{"formula": "CdSb2", "sg": "P-3m1", "case": "(0001) surface, 21.9 Å film", "xc": "sX-LDA", "calculated band gap [eV]": 0.00}